DFT results

We ran r²SCAN+rVV10 on the ligand transfer O* + PCl3 → O-PCl2* + Cl*, which hands Cl to a top In atom (originally bonded to 5 O) on adsorbate-free In₂O₃(111) (bixbyite) (1.78 nm² cell) and found that its r(Cl-In) at the TS, bond formed is 2.75 Å, its r(P-O) at the TS, bond formed is 2.04 Å, its phosphorus-chlorine distance in the transition-state geometry, for the bond that breaks is 2.43 Å and its lower bound on the magnitude of the transition-state imaginary frequency is 218 cm^-1.